LAK on r2SCAN geometries run on amorphous Ga2O3, O atom (bonded to 3 Ga at 1.90 to 1.95 Å), defect-free, quenched sample 8 (remark: such values missed their lab check; a learned potential made the glass) finished: ¹⁷O quadrupole coupling constant (C_Q) = 5.80 MHz
r2SCAN run on amorphous oxide with a metal composition of In:Ga:Zn = 4:1:1, O atom (bonded to 3 In; 3.23 Å from the defect) at an O vacancy (charge 0; the missing O was bonded to 4 In; nearest metals In at 1.8 Å, In at 2.0 Å, In at 2.4 Å, In at 2.7 Å and In at 3.6 Å) (remark: such values missed their lab check; a learned potential made the glass; it may ionize in a larger cell) finished: ¹⁷O quadrupole coupling constant (C_Q) = 4.28 MHz, quadrupolar asymmetry parameter η_Q = 0.51
LAK on r2SCAN geometries run on amorphous oxide with a metal composition of In:Ga:Zn = 3:2:1, O atom (bonded to 2 In, 1 Ga and 1 Zn; 3.58 Å from the defect) at an O vacancy (charge +2; the missing O was bonded to 1 In, 2 Ga and 1 Zn; nearest metals Zn at 2.4 Å, Ga at 2.5 Å, In at 2.8 Å, Ga at 2.9 Å and Ga at 3.5 Å) (remark: such values missed their lab check; a learned potential made the glass; the sign means little, as η is near 1) finished: ¹⁷O quadrupole coupling constant (C_Q) = 2.08 MHz
HSE06 on r2SCAN geometries run on amorphous oxide with a metal composition of In:Ga:Zn = 2:1:3, O atom (bonded to 2 In and 1 Zn; 3.16 Å from the defect) at interstitial H (charge -1; as H on metal; nearest metals Ga at 1.6 Å, Zn at 1.9 Å, Zn at 3.1 Å, In at 3.2 Å and In at 3.3 Å) (remark: such values missed their lab check; a learned potential made the glass; usually not the lowest form at this charge; includes a lasting rearrangement of the glass) finished: ¹⁷O quadrupole coupling constant (C_Q) = 5.32 MHz
r2SCAN run on amorphous oxide with a metal composition of In:Ga:Zn = 1:4:1, O atom (bonded to 2 Ga and 1 Zn; to 1 In, 2 Ga and 1 Zn without the defect; 1.88 Å from the defect) at interstitial H (charge +1; as a hydroxyl; nearest metals Ga at 2.4 Å, Ga at 2.4 Å, Ga at 2.8 Å, Zn at 2.9 Å and Ga at 3.0 Å) (remark: such values missed their lab check; a learned potential made the glass; the sign means little, as η is near 1) finished: ¹⁷O quadrupole coupling constant (C_Q) = 4.09 MHz, quadrupolar asymmetry parameter η_Q = 0.98
LAK on r2SCAN geometries run on amorphous oxide of In and Zn in the atomic ratio 2:1, O atom (bonded to 4 In; 3.12 Å from the defect) at an O vacancy holding one H (charge +1; as H on metal; the missing O was bonded to 3 In and 1 Zn; nearest metals Zn at 2.0 Å, In at 2.1 Å, In at 2.2 Å, In at 2.8 Å and In at 3.5 Å) (remark: such values missed their lab check; a learned potential made the glass) finished: ¹⁷O quadrupole coupling constant (C_Q) = 3.45 MHz
LAK on r2SCAN geometries run on amorphous In-Ga-Zn oxide (In:Ga:Zn = 2:3:1), O atom (bonded to 1 In and 2 Ga; 2.70 Å from the defect) at an O vacancy holding one H (charge +1; as H on metal; the missing O was bonded to 2 In and 2 Ga; nearest metals Ga at 1.9 Å, In at 2.3 Å, Ga at 2.5 Å, In at 2.8 Å and Ga at 3.6 Å) (remark: such values missed their lab check; a learned potential made the glass) finished: ¹⁷O quadrupole coupling constant (C_Q) = 3.14 MHz
r2SCAN run on amorphous In-Ga oxide (In:Ga = 2:1), O atom (neighbours Ga at 1.83 Å (which has 4 O), Ga at 1.95 Å (5 O), In at 2.08 Å (6 O); 2.68 Å from the defect) at an O vacancy holding two H (charge 0; as two H on metals; the missing O was bonded to 1 In and 2 Ga; nearest metals Ga at 1.9 Å, Ga at 2.0 Å, In at 2.5 Å, In at 3.1 Å and In at 3.3 Å) (remark: such values missed their lab check; a learned potential made the glass) finished: ¹⁷O quadrupole coupling constant (C_Q) = 5.56 MHz, quadrupolar asymmetry parameter η_Q = 0.15
r2SCAN with semicore states run on amorphous oxide of Ga and Zn in the atomic ratio 1:2, O atom (bonded to 2 Ga and 1 Zn at 1.82 to 2.00 Å), sample 5, generated by quenching, no defect introduced (remark: such values missed their lab check; a learned potential made the glass) finished: ¹⁷O quadrupole coupling constant (C_Q) = 5.46 MHz
r2SCAN run on amorphous In-Zn oxide (In:Zn = 1:3), O atom (bonded to 2 In and 2 Zn; 3.27 Å from the defect) at interstitial H (charge -1; as a hydroxyl; nearest metals Zn at 2.3 Å, Zn at 2.4 Å, Zn at 2.5 Å, Zn at 2.5 Å and Zn at 2.5 Å) (remark: such values missed their lab check; a learned potential made the glass; it may ionize in a larger cell; metals trap two of the electrons, and in HSE06 such forms are almost never as stable as charge +1) finished: ¹⁷O quadrupole coupling constant (C_Q) = 2.21 MHz, quadrupolar asymmetry parameter η_Q = 0.44
r2SCAN with semicore states run on amorphous oxide of In and Ga in the atomic ratio 1:5, O atom (bonded to 3 Ga at 1.83 to 2.30 Å), sample 6, generated by quenching, no defect introduced (remark: such values missed their lab check; a learned potential made the glass) finished: ¹⁷O quadrupole coupling constant (C_Q) = 5.57 MHz
r2SCAN run on amorphous oxide with a metal composition of In:Ga:Zn = 1:2:1, O atom (bonded to 2 In and 1 Ga; 3.52 Å from the defect) at interstitial H (charge -1; as H on metal; nearest metals Ga at 1.6 Å, Zn at 2.6 Å, Ga at 2.8 Å, Zn at 2.9 Å and In at 3.0 Å) (remark: such values missed their lab check; a learned potential made the glass; usually not the lowest form at this charge; includes a lasting rearrangement of the glass) finished: ¹⁷O quadrupole coupling constant (C_Q) = 4.91 MHz, quadrupolar asymmetry parameter η_Q = 0.72